Computed values

With DFT (LDA), we obtain for Cd7 Se1 Te6 (space group R-3m) a ΔE<sub>f</sub> of -0.28 eV per atom.
Calculations on H6 Sn1 Zn1 (space group Imma) with PET-OMat-S (machine-learned potential) yield a Voigt–Reuss–Hill shear modulus of 18.29 GPa, an E<sub>VRH</sub> of 43.59 GPa, a Poisson's ratio (Voigt–Reuss–Hill average) of 0.192, a longitudinal sound velocity v<sub>l</sub> (polycrystalline) of 4.250 km s⁻¹, a shear sound speed (polycrystalline) of 2.625 km s⁻¹ and a Debye temperature from elastic constants of 350.5 K.